{"formula": "amorphous In-Ga-Zn-O (In:Ga:Zn = 2:1:1)", "case": "O atom (neighbours Ga at 1.81 Å (which has 4 O), In at 2.08 Å (6 O)), defect-free, quenched sample 8, 1 eV broadening, energy scale calibrated to ZnO's measured peak", "xc": "r2SCAN with half a core hole", "remark": "not checked against measurements; a learned potential made the glass", "peak cross-section of the O K-edge absorption (1st of 3 peaks) [Mb]": 1.03, "peak cross-section of the O K-edge absorption (2nd of 3 peaks) [Mb]": 0.96, "peak cross-section of the O K-edge absorption (3rd of 3 peaks) [Mb]": 0.52}
{"formula": "amorphous In-Ga-Zn-O (In:Ga:Zn = 2:1:3)", "case": "O atom (neighbours Ga at 1.89 Å (which has 5 O), Zn at 2.02 Å (4 O), Zn at 2.06 Å (4 O), In at 2.20 Å (6 O)), defect-free, quenched sample 1, 1 eV broadening, energy scale calibrated to ZnO's measured peak", "xc": "r2SCAN with half a core hole", "remark": "not checked against measurements; a learned potential made the glass", "peak cross-section of the O K-edge absorption (1st of 2 peaks) [Mb]": 1.18, "peak cross-section of the O K-edge absorption (2nd of 2 peaks) [Mb]": 0.86}
{"formula": "amorphous ternary oxide containing indium and gallium in a mole ratio of 3 to 1", "case": "O atom (of a hydroxyl; neighbours Ga at 1.97 Å (which has 5 O), In at 2.13 Å (4 O), In at 2.60 Å (6 O); H at 0.988 Å; 0.99 Å from the defect) at interstitial H (charge +1; as a hydroxyl; nearest metals Ga at 2.5 Å, In at 2.6 Å, In at 2.9 Å, In at 3.0 Å and In at 3.1 Å), 1 eV broadening, energy scale calibrated to ZnO's measured peak", "xc": "r2SCAN with half a core hole", "remark": "not checked against measurements; a learned potential made the glass", "peak cross-section of the O K-edge absorption (1st of 2 peaks) [Mb]": 1.33, "peak cross-section of the O K-edge absorption (2nd of 2 peaks) [Mb]": 1.16}
{"formula": "amorphous ternary oxide containing indium and gallium in a mole ratio of 1 to 5", "case": "O atom (neighbours Ga at 1.90 Å (which has 4 O), Ga at 1.93 Å (4 O), Ga at 1.98 Å (4 O); 3.88 Å from the defect) at an O vacancy (charge +2; the missing O was bonded to 3 Ga; nearest metals Ga at 2.0 Å, Ga at 2.1 Å, Ga at 2.5 Å, In at 3.0 Å and Ga at 3.3 Å), 1 eV broadening, energy scale calibrated to ZnO's measured peak", "xc": "r2SCAN with a full core hole", "remark": "not checked against measurements; a learned potential made the glass", "peak cross-section of the O K-edge absorption (1st of 3 peaks) [Mb]": 1.55, "peak cross-section of the O K-edge absorption (2nd of 3 peaks) [Mb]": 0.89, "peak cross-section of the O K-edge absorption (3rd of 3 peaks) [Mb]": 0.99}